Computed values

compound; space group; case; theory; remark; result
orthorhombic MnZn2As2; Ibam; -; r²SCAN; -; calculated min. direct gap 0.67 eV
tetragonal Li4RhH4; I4/m; reaction: uptake_Li; the RPA on a reaction (on r2SCAN's orbitals); -; energy given off on taking up solid Li by the RPA 0.38 eV per Li atom
monoclinic Fe2Al9; P21/c; (011) surface plane; r²SCAN; -; surface energy per unit area 1.43 J/m²
Zr5TiN2; Pmma; -; r²SCAN; -; formation energy from the elements -1.02 eV/atom
monoclinic NaMg4; P21/m; -; r²SCAN; -; calculated VBM–CBM gap 0.00 eV
tetragonal Mg3Nb15Sn2; P-4m2; (111) surface plane; r²SCAN; -; surface energy per unit area 2.00 J/m²
monoclinic CoZnB; C2/m; -; r²SCAN; -; net magnetic moment μ 0.00 Bohr magnetons per atom
orthorhombic LiMg5Ni2O8; Immm; -; r2SCAN+U; -; "max. atomic moment 1.69 Bohr magnetons; spontaneous magnetization 0.24 T; E(lowest non-FM order) − E(FM) 3 meV per magnetic atom"
tetragonal Ba3Mn4Zn4As4Te5; I-4m2; -; HSE06; -; calculated VBM–CBM gap 0.00 eV
monoclinic As2Se2S; C2/m; (20-1) surface plane; r2SCAN+rVV10; -; surface energy per unit area 0.31 J/m²
cubic beryllium carbide; Fm-3m; (111) surface plane; r²SCAN; -; ionization energy 3.49 eV
orthorhombic Cr3TeSe2; Cmcm; -; PBEsol+DMFT at 600 K with a fixed double counting, paramagnetic; -; "paramagnetic DMFT band gap 0.0 eV; maximum instantaneous local moment along a single axis (DMFT) 4.21 Bohr magnetons; largest dynamically screened local magnetic moment along a single axis in the paramagnetic phase (DMFT) 4.09 Bohr magnetons"
hexagonal BaMnSc2S5; P63/mmc; -; r²SCAN; -; "density ρ 3.32 g/cc; energy above the convex hull of competing phases 244 meV per atom; E_coh per atom 4.93 eV/atom; N(E_F) 0.15 per eV per atom"
tetragonal Sc3Nb2Fe8Zn2; I-4; (001) surface plane; r²SCAN; -; surface energy per unit area 2.09 J/m²
orthorhombic GeSb2O7; C2221; -; r2SCAN+rVV10; -; "density ρ 6.66 g/cc; energy above the convex hull of competing phases 62 meV per atom; E_coh per atom 4.51 eV/atom"
K2VO(SeO4)2; Cc; -; r2SCAN+U+rVV10; the magnetic order is undecided; net magnetic moment μ 0.07 Bohr magnetons per atom
orthorhombic TiRu2P3; Pnma; -; r2SCAN+rVV10; -; mean atomic volume 14.1 Å^3/atom
orthorhombic Ca4BiSbTe; I212121; -; optB86b-vdW; -; net magnetic moment μ 0.00 Bohr magnetons per atom
monoclinic Mg3SiPN5; P21; -; r2SCAN+rVV10; -; calculated VBM–CBM gap 4.48 eV
Mn2GaSi; P4/mmm; -; r²SCAN; -; formation energy from the elements -0.21 eV/atom
monoclinic ZnInGaS4; P21/m; -; HSE06; -; calculated min. direct gap 2.94 eV
tetragonal Mn3CuPo4; I-42m; (112) surface plane, spin-restricted; r²SCAN; -; surface energy per unit area 0.28 J/m²
MnGaAlTe3Se; Pmn21; -; HSE06; -; calculated min. direct gap 1.28 eV
Li12AgTi5Si6O29; Cm; -; r²SCAN; the magnetic order is undecided; net magnetic moment μ 0.02 Bohr magnetons per atom
monoclinic BeNiO2; P2/m; -; HSE06; -; "Young's modulus E from the HSE06 hybrid functional 228 GPa; elastic shear modulus μ at the HSE06 level 89 GPa; bulk modulus 167 GPa"
InGeRuO6; P312; -; r²SCAN; -; formation energy from the elements -1.54 eV/atom
Sr6TiRu3TaO18; R3; -; r²SCAN; -; "density ρ 6.08 g/cc; energy above the convex hull of competing phases -4 meV per atom; E_coh per atom 5.80 eV/atom"
tetragonal CrCoAl2; P4/mmm; -; r²SCAN; -; "shear modulus of elasticity 94 GPa; Young's modulus 227 GPa"
hexagonal W3BC2; P-6m2; -; r²SCAN; -; "shear modulus of elasticity 205.3 GPa; Young's modulus 519 GPa"
monoclinic CuInSn2SiN4; P21; -; r2SCAN+rVV10; -; "density ρ 6.21 g/cc; E_coh per atom 4.47 eV/atom"
Gd2NiO4; I4/mmm; -; r2SCAN+U; -; net magnetic moment μ 0.00 Bohr magnetons per atom
tetragonal MnRuO4; I41md; -; r2SCANh; -; mean atomic volume 9.8 Å^3/atom